Q: What does LC-ωPBE-D3(BJ)/SMD//B3LYP-D4 give for aqueous-phase scission of the molybdenum–oxygen bond in MoO$_{2}$(OH)-OMoO$_{2}$OH (a molecular model for MoO$_{3}$) by HF (plus 3 explicit H2O, etchant conc. 1 M, route beginning with attachment of the incoming group to the metal) (remark: this method missed its lab check; the change with temperature is unreliable; the metal has fewer neighbors than in many solids, so may react far more easily than its film; the metal may hold too few waters; ωB97M-V's barriers on metals are below measured ones; forms with a further bridge, which can be much lower, were left out)?
A: The base-10 logarithm of the per-bond Eyring rate in s⁻¹ at 80 °C and an etchant concentration of 1 mol L⁻¹ is 6.2.

Q: What does transition-state theory on rev-vdW-DF2 with r²SCAN+rVV10's prefactor give for a single Si adatom on α-quartz SiO2(0001) with 9.7 geminal silanols per nm² (remark: the same calculation in r2SCAN+rVV10 missed its lab check on barriers; the adatom is only metastable, as it can react with the surface)?
A: The surface-diffusion hop rate per path, lowest-barrier direction, 25 °C is 8500 s⁻¹, the surface-diffusion hop rate per path, lowest-barrier direction, 100 °C is 660000 s⁻¹, the surface-diffusion hop rate per path, lowest-barrier direction, 250 °C is 9.6e+07 s⁻¹ and the surface-diffusion hop rate per path, lowest-barrier direction, 400 °C is 1.5e+09 s⁻¹.

Task: estimate the r²SCAN+rVV10 result for the reaction InMe3 → InMe2* + Me* (dissociative adsorption) on bare rutile TiO$_{2}$(110) (1.15 nm² supercell) (remark: sensitive to the slab's thickness).
Answer: zero-point correction to E$_{a}$ from the adsorbed state -0.02 eV, zero-point correction to E$_{TS}$, with the separated reactants as the zero of energy -0.01 eV, ZPE(adsorbed state before reaction) − ZPE(separated reactants) 0.02 eV and zero-point energy correction to the reaction energy from the separated reactants to the product -0.01 eV

Q: What does HSE06 on r²SCAN geometries give for an O atom (bonded to 2 Ga and 1 Zn; 2.95 Å from the defect) at interstitial H (charge -1; as a hydroxyl; nearest metals Ga at 2.4 Å, Zn at 2.5 Å, Zn at 2.7 Å, Ga at 3.2 Å and Ga at 3.2 Å) in amorphous gallium zinc oxide with an atomic Ga:Zn ratio of 2:1 (remark: such values missed their lab check; a learned potential made the glass; metals trap two of the electrons; the sign means little, as η is near 1)?
A: The ¹⁷O QCC (C_Q) is -4.47 MHz.

Q: What does LAK with a full core hole on r²SCAN geometries give for an O atom (neighbours Ga at 1.86 Å (which has 4 O), In at 2.23 Å (5 O), In at 2.26 Å (6 O), In at 2.59 Å (6 O); 2.4 Å from the defect) at an O vacancy (charge +2; the missing O was bonded to 3 In and 1 Ga; nearest metals In at 1.9 Å, In at 2.2 Å, Ga at 2.4 Å, In at 2.6 Å and In at 3.3 Å) in amorphous indium gallium oxide with an atomic In:Ga ratio of 3:1 (1 eV broadening applied, energy calibrant: measured ZnO peak) (remark: such values missed their lab check; a learned potential made the glass)?
A: The oxygen K-edge XAS onset (0.25 Mb cross-section threshold) is 531.75 eV, the centroid energy of the O K-edge absorption spectrum between 528 and 548 eV is 538.14 eV, the O K-edge XANES peak energy (peak 1 of 3) is 533.1 eV, the O K-edge XAS peak position (peak 2 of 3) is 539.1 eV and the O K-edge absorption peak energy (3rd of 3 peaks) is 542.4 eV.

Q: What does HSE06 hybrid DFT give for the Li$_{Al}$–Si$_{Al}$ pair in wurtzite aluminum nitride (P6$_{3}$mc, No. 186) (charge 0, spin 1/2, about C1 symmetry, nucleus: N with 3 Al at 1.88 to 1.89 Å and 1 Li at 2.36 Å, with the most spin)?
A: The site-projected net spin of p character (PAW sphere) is 0.488 electrons.

Task: estimate the binary-encounter-Bethe (BEB) theory on Hartree-Fock orbitals with an ωB97M-V threshold result for gaseous AlBr3(OMe2) (name: tribromo(dimethyl ether)aluminium) (remark: this method missed its lab check).
Answer: maximum total electron ionization cross section σ$_{max}$ 20.9 Å²

Q: What does r²SCAN+rVV10 give for polar orthorhombic (Pca21) HfO$_{2}$ with Ce on 6.25% of the cation sites (uniform switching through the tetragonal structure, (001) film, ε$_{biax}$ = +3%, one quasirandom Hf$_{30}$Ce$_{2}$O$_{64}$ cell) (remark: not checked against measurements; the tetragonal structure is no minimum here, so the path may pass by others)?
A: The E$_{reversed}$ − E$_{initial}$ (dopants fixed in place) is 3.4 meV per formula unit and the spontaneous polarisation along c, taken as half the switched charge is 39.4 μC/cm².

Q: What does CCSD(T)//ωB97X-D3(BJ) give for the gas-phase protolysis Ni(CH2CHCH2)Cp + HBr → Ni(CH2CHCH2)Br + CpH (remark: the same calculation in ωB97M-V missed its lab check on transition metals' reaction enthalpies; a large T1 diagnostic)?
A: The heat of reaction ΔH at 298 K is 50.1 kJ mol⁻¹.

Task: estimate the result of a mean-field microkinetic model on optB88-vdW//rev-vdW-DF2 (worse than guessing on published processes) for thermal atomic layer deposition of Rh on Rh(100) using [RhCl(PF3)2]2, O2 and H2, pulsed in that order (doses: 10 Pa for 2 s then 100 Pa for 10 s then 100 Pa for 10 s, with 5 s purges) (remark: this model missed its lab check; saturation is unsure, as dense layers rebuild the surface; self-limited growth).
Answer: net Rh gain per ALD cycle at a substrate temperature of 100 °C 7.0 atoms/nm², net Rh gain per ALD cycle at a substrate temperature of 200 °C 6.6 atoms/nm², net Rh gain per ALD cycle at a substrate temperature of 300 °C 6.9 atoms/nm² and net Rh gain per ALD cycle at a substrate temperature of 400 °C 8.3 atoms/nm²

Task: estimate the r²SCAN with half a core hole result for an O atom (neighbours Zn at 1.94 Å (which has 4 O), Zn at 1.94 Å (4 O), In at 2.14 Å (6 O); 3.61 Å from the defect) at an O vacancy (charge 0; the missing O was bonded to 1 In and 3 Zn; nearest metals In at 1.8 Å, Zn at 1.9 Å, Zn at 2.1 Å, Zn at 2.7 Å and Zn at 3.7 Å) in amorphous phase of In-Ga-Zn-O with 5:1:6 cation stoichiometry (1 eV broadening applied, energy calibrant: measured ZnO peak) (remark: not checked against measurements; a learned potential made the glass).
Answer: oxygen K-edge photoabsorption cross section at peak 1 of 4 1.14 Mb, absolute height of the 2nd of 4 peaks in the oxygen K-edge absorption spectrum 0.94 Mb, O K-edge XANES intensity at the top of peak 3 of 4 (as a cross section) 0.50 Mb and maximum cross-section of the 4th of 4 peaks in the O K-edge absorption spectrum 0.52 Mb

Task: estimate the r2SCAN meta-GGA result for polar orthorhombic (Pca21) ZrO2 with Al on 3.12% of the cation sites and V on 3.12% of the cation sites (stress-free, one quasi-random Zr30AlVO64 cell, uniform polarization reversal through the tetragonal structure) (remark: not checked against measurements).
Answer: polarisation switching barrier 18.6 meV per formula unit, E$_{reversed}$ − E$_{initial}$ (dopants fixed in place) 3.2 meV per formula unit and spontaneous polarisation along c, taken as half the switched charge 43.1 μC/cm²

Task: estimate the LC-ωPBE-D3(BJ)/SMD//B3LYP-D4 result for water attack that cleaves the Hf–N bond of the oxidized hafnium nitride surface model HfF$_{3}$-NHHf(OH)$_{3}$ in an aqueous medium (+3 explicit H2O, pure H2O, hydrolysis) (remark: this method missed its lab check; the change with temperature is unreliable; the metal has fewer neighbors than in many solids, so may react far more easily than its film; the metal may hold too few waters; ωB97M-V's barriers on metals are below measured ones; forms with a further bridge, which can be much lower, were left out).
Answer: decadic logarithm of the Eyring–Polanyi rate per bond in s⁻¹ at 80 °C in neat water 3.4 and decadic logarithm of the Eyring–Polanyi rate per bond in s⁻¹ at 160 °C in neat water 5.4

Task: estimate the HSE06 on r²SCAN geometries result for an O atom (neighbours Ga at 1.81 Å (which has 4 O), Ga at 1.88 Å (5 O), In at 2.10 Å (6 O); 3.45 Å from the defect) at an O vacancy holding one H (charge +1; as H on metal; the missing O was bonded to 3 In and 1 Ga; nearest metals In at 2.1 Å, In at 2.3 Å, In at 2.3 Å, Ga at 2.4 Å and Ga at 3.7 Å) in amorphous phase of In-Ga-Zn-O with 3:2:1 cation stoichiometry (remark: such values missed their lab check; a learned potential made the glass; the sign means little, as η is near 1).
Answer: ¹⁷O QCC (C_Q) 4.09 MHz and η$_{Q}$ 0.86

Q: What does HSE06 hybrid DFT give for the Be$_{B}$–C$_{B}$ pair in c-boron nitride (minimum-energy configuration at every charge state) (remark: the pair may not be bound; not checked against measurements)?
A: The ε(0/2-) − E$_{v}$ is 5.75 eV, the linear pressure coefficient of ε(0/-2) − E$_{VBM}$ is 17 meV/GPa and the shift per unit pressure of the (0/-2) trap depth measured from the conduction band edge, E$_{C}$ − E$_{T}$ is -14 meV/GPa.

Task: estimate the TASK on r²SCAN geometries result for 3C-SiC (space group F-43m) with 1.56% of the Si atoms replaced by B (7.6×10²⁰ cm⁻³) (periodic neutral impurities, r2SCAN lattice of the undoped host, spin-orbit coupling neglected) (remark: not checked against measurements).
Answer: E$_{F}$ depth below E$_{V}$ (undoped host in the RBA, same hole density p) 0.100 eV and DOS at the Fermi level in the rigid-band approximation (undoped host, same hole density) 1e+22 per eV per cm³

Q: What does HSE06 hybrid DFT give for the S$_{Si}$–Te$_{Si}$ pair in diamond cubic silicon (minimum-energy configuration at every charge state)?
A: The change in defect formation energy at -1.5% volumetric strain under hydrostatic deformation, charge state +1, Fermi level at the VBM is 108 meV, the change in defect formation energy at +1.5% volumetric strain under hydrostatic deformation, charge state +1, Fermi level at the VBM is -109 meV, the E$_{f}$(ε) − E$_{f}$(0) for charge state q = +1 with E$_{F}$ at the VBM, biaxial strain ε = -2% in the (001) plane, most favorable orientation is 183 meV, the E$_{f}$(ε) − E$_{f}$(0) for charge state q = +1 with E$_{F}$ at the VBM, biaxial strain ε = +2% in the (001) plane, most favorable orientation is -109 meV, the formation enthalpy change of the defect in charge state +1 with uniaxial loading along [110] to -1% strain, preferred orientation, Fermi energy at the valence-band edge is 66 meV and the formation enthalpy change of the defect in charge state +1 with uniaxial loading along [110] to +1% strain, preferred orientation, Fermi energy at the valence-band edge is -42 meV.

Task: estimate the rev-vdW-DF2 result for the reaction TaF* → Ta* + F* on Al-terminated Al$_{3}$Ta(110) precovered with 9.3 C per nm² (supercell area of 1.4 nm²) (remark: this method puts whole depositions too far uphill; the surface itself rearranges; the layer rearranges into a lower form than its reference; an adsorbed state may be short-lived; the layer has a lower arrangement that the search missed; the search may have missed a lower arrangement of the layer; may include a further rebuilding of the surface).
Answer: reaction energy for separately adsorbed reactants and products -0.77 eV

Task: estimate the r²SCAN+rVV10 result for Zr at the coincidence interface between Mo(110) and bilayer graphene (1 solute atom/1.12 nm², supercell matching 16:22 surface cells, rotation θ = 6.2°, ε(graphene) = -0.1%, -2.6%) (remark: the same calculation in r2SCAN missed its lab check; an idealized interface, with no sites tried inside the graphene).
Answer: Rice-Wang strengthening energy per solute atom (negative if embrittling) with the solute on the graphene fracture surface 6.08 eV and work-of-separation change per unit area (solute on the graphene free surface after fracture) 0.87 J m⁻²

Task: estimate the r²SCAN+rVV10 on r²SCAN geometries result for cleavage along a (100) plane doped with Ir at Cu sites in copper (Cu) (Fm-3m, No. 225) (3.92 Ir atoms/nm² (1 per 4 primitive surface cells), charge-neutral supercell, cleaved between atomic layers 1.79 Å apart) (remark: the same calculation in r2SCAN missed its lab check).
Answer: change in relaxed cleavage energy per iridium atom (energy of segregation from the crystal to the cleaved surface, negative means embrittlement) 0.64 eV and relative change in relaxed W$_{sep}$ vs. the pure crystal 9.8 %

Q: What does optB86b-vdW on r²SCAN geometries give for interstitial Zn (Zn$_{i}$) diffusion in Ti$_{2}$AlN (P6$_{3}$/mmc, No. 194) (remark: not checked against measurements)?
A: The activation energy for migration within the (001) plane is 0.34 eV, the upper bound on the migration barrier for three-dimensional diffusion is 6.64 eV and the solution energy at the highest saddle point, relative to bulk Zn is 1.94 eV.

Task: estimate the rev-vdW-DF2 result for Al(CH2CHCH2)(C2H5)2 adsorbed on Al-terminated NiAl(100) (remark: some starts fell apart, so it may be short-lived).
Answer: shortest bond between an Al atom of the adsorbate and an Al atom of the surface 2.63 Å, d$_{min}$(C–Al), adsorbate C to surface Al 2.02 Å, maximum Al-C bond length within the adsorbate 2.38 Å and C–C bond length in the adsorbate 1.53 Å

Q: What does HSE06 on r²SCAN+rVV10 geometries give for (Li, Ta)-codoped w-GaN with Li on 16.7% and Ta on 16.7% of cation sites (cell and ions relaxed to zero stress, single Ga$_{32}$Li$_{8}$Ta$_{8}$N$_{48}$ SQS cell) (remark: this method missed its lab check)?
A: The calculated E$_{gap}$ (counting any defect levels) is 1.35 eV.

Task: estimate the PBEsol on rescaled r²SCAN geometries result for an excess helium atom in a-WN (in one cell, at the highest saddle of the easiest endless path, with nearby atoms W 1.90, W 2.03, N 2.11, N 2.17 Å away, without zero-point energy) (remark: not checked against measurements; for H in metallic glasses such barriers are mostly above the measured ones; a learned potential made the glass).
Answer: E$_{a}$,perm per atom (He gas reference) 4.44 eV and diffusion energy barrier 3.65 eV

Q: What does DFT-LDA give for Ruddlesden-Popper Sr5Ti4O13 with 4 Ba for Sr in 2 formula units (lowest arrangement found, stress-free, space group Fmm2, the ideal Ruddlesden-Popper cell's axes a ≤ b, single domain at 0 K and fixed strain) (remark: the same calculation in r2SCAN+rVV10 missed its lab check; functionals disagree on how polar it is; seems to include a switch that may be irreversible; the cell is polar, so this may be a frozen ferroelectric's response)?
A: The ε$_{r}$ along b between E = −1 and +1 MV/cm is 177, the induced polarization along b at 1 MV/cm (stiffer sense) is 12.20 μC/cm², the energy storage density at 1 MV/cm along b, in the stiffer direction is 4.56 J/cm³, the P(1 MV/cm) − P(0) along the softer sense of b is 18.96 μC/cm² and the energy storage density at 1 MV/cm along b, in the softer direction is 4.64 J/cm³.

Task: estimate the r²SCAN-D4//ωB97X-D3(BJ) result for the gas-phase ligand-exchange reaction ReF$_{6}$ + BH$_{3}$ → ReHF$_{5}$ + BH$_{2}$F (remark: not checked against measurements; strong spin-orbit coupling is left out).
Answer: H(TS) − H(separated reactants) at 298 K, doublet path, step 2 of 2 -32.6 kJ mol⁻¹

Task: estimate the r²SCAN+rVV10 result for polar orthorhombic (Pca21) HfO2 with Y on 6.25% of the cation sites and compensating vacancies on 1.56% of the O sites ((111) film at -2% biaxial strain, one quasi-random Hf30Y2O63 cell, uniform polarization reversal through the tetragonal structure) (remark: this method missed its lab check; real films switch at far lower fields).
Answer: intrinsic coercive field from the maximum slope of the switching path, forward 12.6 MV/cm and backward-switching intrinsic E$_{c}$, from the steepest gradient of the energy–polarization path 10.5 MV/cm

Q: What does binary-encounter-Bethe (BEB) theory on G0W0 levels//ωB97X-D3(BJ) give for gaseous AuCl(PMe3) (name: chloro(trimethylphosphine)gold) (remark: not checked against measurements)?
A: The total cross section for ionization by electron impact at 70 eV is 23.7 Å², the total cross section for ionization by electron impact at 100 eV is 22.8 Å², the total cross section for ionization by electron impact at 200 eV is 17.9 Å², the total cross section for ionization by electron impact at 500 eV is 10.4 Å² and the total cross section for ionization by electron impact at 1000 eV is 6.30 Å².

Task: estimate the ωB97X-D3(BJ) result for gaseous Al(C2H5)(OH)2.
Answer: dipole moment μ 1.42 D

Q: What does r²SCAN+rVV10 give for the Pt$_{Sb}$ defect in rhombohedral antimony telluride?
A: The Q$_{Bader}$(Pt), q = +1 is -0.29 e and the Q$_{Bader}$(Pt), q = -1 is -0.34 e.

Q: What does LC-ωPBE give for a dangling bond of N3≡Ga• type near the GaN(0001)/HfO$_{2}$ interface (0.7 Å into the GaN from interface 1, the Ga face, (0001), of GaN against HfO2, total charge 0, reaction: Ga• + NH3 → Ga-NH2 + H) (remark: one path at one site in one model; the released atom ends up bonded, not free; an end point may not be fully relaxed; may include a change elsewhere in the stack; the products have a lower arrangement; the end differs between HSE06 and r2SCAN; not checked against measurements)?
A: The final-state energy relative to the isolated neutral dangling bond and gas-phase NH$_{3}$ is -0.04 eV.

Task: estimate the ωB97M-V/C-PCM//B3LYP-D4 result for the aqueous cleavage of the Ge-Ge bond of GeH2(OH)-GeH3 (a cluster model of germanium) by water (helped by NH3) (3 further explicit waters, etchant at 1 mol/L, associative path) (remark: this method missed its lab check; in ωB97M-V/SMD it lies below a neighboring minimum, so is no barrier from that side).
Answer: ΔG at 25 °C from the separated reactants to the first transition state (Ge–O bond formation with hydrogen transfer) 48.0 kJ mol⁻¹